DFT results

## Nb8Fe(010) surface in No. 69, 9.7 Å film
LDA results
remark: doubtful: it includes the strain energy of another functional's geometry
surface energy γ: 2.63 J/m2

## Mg5Bi(10-10) surface in No. 155, 8.0 Å film
r2SCAN results
surface energy γ: 0.59 J/m2